Simulation summary

Calculations on 3-layer WS₂ with AbA BcB AbA stacking (sites lettered from the bottom, anions in capitals) with r2SCAN+rVV10 (remark: not checked against measurements) yield an electrostatic potential offset of layer 2 relative to layer 1 (averaged over each layer's atoms, layers labelled from the bottom) of -46.2 mV, an electron transfer into layer 2 from the underlying layer 1 of 1.62 ×10¹² cm⁻², an electrostatic potential offset of layer 3 relative to layer 2 (averaged over each layer's atoms, layers labelled from the bottom) of 46.2 mV and an electron transfer into layer 3 from the underlying layer 2 of -1.62 ×10¹² cm⁻². Calculations on Nb on Ga's site in wurtzite GaN (space group P63mc) (net spin 1 μB at charge +1 and 2 μB at charge 0) with HISS + one-dimensional multiphonon theory with HSE06 coupling (remark: other routes probably dominate; such values missed their lab check badly, and real capture can be far faster) yield a direct nonradiative multiphonon electron capture cross section at T = 300 K, initial charge state +1 of 4.5e-16 cm². With r2SCAN, we obtain for GaAs (F-43m) with a substitutional tin concentration of 1.4×10²¹ cm⁻³ (6.25% of the gallium sublattice) (periodic array of neutral dopants, at the undoped r2SCAN lattice) (remark: not checked against measurements) a change in Fermi level penetration into the conduction band caused by the spin–orbit interaction (undoped host, rigid-band model, matched electron concentration) of -0.001 eV. Calculations on brookite-type TiO₂ in which germanium replaces 1 of the titanium atoms in 8 formula units (stress-free) with LDA (remark: the same calculation in r2SCAN+rVV10 missed its lab check; these methods wrongly put other TiO2 phases below rutile; the brookite cell's phonons weren't tested) yield an E − E_rutile of -18.6 meV per formula unit. With G0W0 from r2SCAN + r2SCAN relaxation energies, we obtain for a Ta atom occupying a Si lattice site in tetragonal Ge1 Si3 (space group P4̄m2, No. 115) (an ordered alloy, on the 2g site with 2 Si + 2 Ge neighbours at a mean 2.38 Å) (remark: spin-orbit coupling matters here, and is left out; less sure for a partly filled d or f shell; not converged with the cell's size; not checked against measurements) an ε(+1/0) − Ev of 0.35 eV. With optB88-vdW//rev-vdW-DF2, we obtain for CpH adsorbed on Al-terminated γ-TiAl(110) (remark: the same calculation in rev-vdW-DF2 missed its lab check on binding energies) a ΔG_ads (harmonic approximation, 200 °C, 10 Pa) of 0.58 eV, a ΔG_ads (harmonic approximation, 300 °C, 10 Pa) of 0.83 eV and a ΔG_ads (harmonic approximation, 400 °C, 10 Pa) of 1.08 eV. Calculations on the short-circuited Mo(110)/Pca2_1-Hf₀.₅Zr₀.₅O₂(001)/Mo(110) heterostructure (8 cation planes thick, ordered alloy, bcc Mo strained to fit the film, abrupt single-domain model, polarization counted from cubic fluorite, with 1/2 O removed and 1/2 N added for each outermost cation at its top interface, polarized toward the top interface) with PBEsol on r2SCAN+rVV10 geometries (remark: the same calculation in HSE06 missed its lab check) yield a conduction-band offset from the electrode Fermi level (P away from the interface) of 1.38 eV, a Schottky barrier for electrons ΦBn (P toward the contact) of 1.14 eV, a Schottky barrier for holes ΦBp (P away from the contact) of 2.68 eV and a hole Schottky barrier height with polarization pointing toward the interface of 2.92 eV. Calculations on bismuth adatom on freestanding polycrystalline-type graphene with a 21.8° tilt grain boundary of pentagon-heptagon (5-7) dislocations with rev-vdW-DF2 on r2SCAN+rVV10 geometries (remark: not checked against measurements; assumes that the spin changes freely) yield an energy barrier for passing through the monolayer from the landing site of 9.60 eV.